[HSE] N dangling bond backed by two Si in which S replaces the N, close to the interface of Si3N4 and the polar faces of GaN, 2.7 Å deep in a-Si3N4 on Ga-face GaN (0001), interface 1 (remark: one site in one model; shallow levels aren't counted): thermodynamically stable charge state for EF at the GaN valence band maximum = 2 e, stable charge state at the CBM of GaN = 0.00 e